With r²SCAN, we obtain for titanium cobalt palladium antimonide (Ti8Co2PdSb4) (space group I-42m) a density of states at the Fermi energy of 0.53 per eV per atom. Calculations on HfSnGe2O7 (space group C2) with r2SCAN with spin–orbit coupling yield an energy separation of the spin-split valence bands of 2 meV, a SOC-induced conduction-band spin splitting of 18 meV and a conduction-band spin-splitting coefficient α of 0.12 eV Å. Calculations on Y3Co2Si7 (space group Cmmm) with r²SCAN yield a volume of 16.5 A^3/atom. Calculations on hafnium nickel antimonide (HfNi5Sb) (space group P4/mmm) with r²SCAN yield a calculated band gap E_g of 0.00 eV. Calculations on barium indium arsenide (BaIn2As2) (space group P63/mmc) with r2SCAN+rVV10 yield an absolute value of eQV_zz/h at the indium nucleus of 189 MHz, a highest ν_NQR(In) of 31.5 MHz, a V_zz(As) of -8.36 ×10²¹ V/m², an arsenic electric field gradient (EFG) asymmetry parameter of 0.00, an absolute value of eQV_zz/h at the arsenic nucleus of 62.9 MHz and a highest ν_NQR(As) of 31.5 MHz. Calculations on Hf2N (space group R-3m) with r²SCAN yield an interband contribution to ε_2 at 0.5 eV of 74, an interband contribution to ε_2 at 0.75 eV of 26, an interband contribution to ε_2 at 1 eV of 20, an interband contribution to ε_2 at 1.25 eV of 18, an interband contribution to ε_2 at 1.5 eV of 19 and an interband contribution to ε_2 at 2 eV of 19. With HSE06, we obtain for NaRaPO4 (space group P3m1) a calculated band gap E_g of 6.10 eV. With r²SCAN, we obtain for PtAl4B (space group I41/amd) a G-modulus of 66.6 GPa, an E of 172 GPa, a Poisson ratio of 0.29, a crystallographic density D_x of 5.74 g cm⁻³, a K of 134 GPa and a universal anisotropic index of 0.23.